WTiS$_{3}$Se (P3m1)
functional: WC
remark: doubtful
density of states within about 0.2 eV of the Fermi level: 0.205 states/eV per atom

Pd$_{3}$Cu$_{3}$Sn$_{2}$ (Pmm2)
functional: LDA
density of states within about 0.2 eV of the Fermi level: 0.353 states/eV per atom